First-principles data

Formula	Space group	System	Theory	Remark	Result
tetragonal CaLa2Zn	P4mm	-	PET-MAD-S 1.6 (machine-learned potential)	-	stiffness matrix element C44 20.12 GPa; Poisson's ratio from the Hill-averaged bulk and shear moduli 0.273; polycrystalline longitudinal sound velocity 2.919 km/s; isotropic aggregate V_S 1.630 km/s; θ_D^el 170.7 K
Cs4HClBr2	P2/m	Te substituting for Br (site 2 of 2), 1 in 8	DFT-PBEsol	-	calculated maximum bandgap in the neighbourhood of the Fermi energy 3.064 eV; calculated ε(lowest unoccupied) − ε(highest occupied) 0.000 eV
tetragonal Ti6Ru4CuRh	I4/mmm	-	DFT-PBEsol	-	formation energy from the elements -0.6 eV/atom
tetragonal Sc2AgGa2 (100) surface	P4/mbm	film thickness 13.4 Å	DFT-HSE06	-	near-Fermi-level density of states (DOS, window half-width ≈ 0.2 eV) 0.589 states/eV per atom
rhombohedral Ti4MnSe8	R-3m	Sn_Ti center (site 2 of 2), 1 in every 16 substituted	SevenNet-0 (machine-learned potential)	-	substitution energy E_sub 2.3 eV
SnGe	P-1	neutral Sn vacancy (site 2 of 3), 24-atom cell, Ge-rich	DFT-PBEsol	-	ΔE_f 2.0 eV
tetragonal Ca4GeP	P4/mmm	-	DFT-HSE06	-	near-Fermi-level density of states (DOS, window half-width ≈ 0.4 eV) 0.329 states/eV per atom
orthorhombic Zr4Pt2Pd2Al3Ga	Imm2	-	SG4	-	near-Fermi-level density of states (DOS, window half-width ≈ 0.4 eV) 0.636 states/eV per atom
rhombohedral HgCdSTe	R3m	neutral Cd_Hg center, 28-atom supercell, referenced to the pure elements	DFT-r2SCAN	-	ΔE_f -1.0 eV
triclinic KCN6O2 (010) surface	P-1	film thickness 12.1 Å	HISS	-	CBM depth below vacuum 2.8 eV
tetragonal FePt2Ni	P4/mmm	-	DFT-r2SCAN	-	near-Fermi-level density of states (DOS, window half-width ≈ 0.4 eV) 0.657 states/eV per atom; spin polarisation of the electronic states near the Fermi level -59.61 %; highest spin moment of any atom 3.453 Bohr magnetons
hexagonal MgSc4C2S	P-6m2	-	SCAN+rVV10	doubtful: it includes the strain energy of another functional's geometry	formation energy from the elements -1.0 eV/atom